AlZrMg14 [Amm2, No. 38], Pb_Mg defect (site 5 of 7), 1 of 28 replaced / AM05 / electronic density of states near the Fermi level (within about 0.4 eV): 0.476 states/eV per atom
Rh3La [C2/m, No. 12] / r2SCAN+D3(BJ)-ATM / electronic density of states near the Fermi level (within about 0.4 eV): 0.917 states/eV per atom